| formula | method | remark | Ru-O distance to the leaving ligand in the reactant [Å] | total Wiberg-Mayer bond order to the leaving ligand | relaxed force constant of the bond that breaks [N/m] | Bader charge on the leaving ligand in the reactant [e] | electronic dissociation energy to unrelaxed fragments [kJ/mol] |
|---|---|---|---|---|---|---|---|
| the gas-phase reaction RuO4 → RuO3 + O | PBE0-D3(BJ) | - | 1.666 | 1.36 | 832 | -0.62 | 433 |
| gas-phase reaction RuO → Ru + O | PBE0-D3(BJ) | spin-orbit coupling is treated only roughly | 1.693 | 1.92 | 689 | -0.71 | 458 |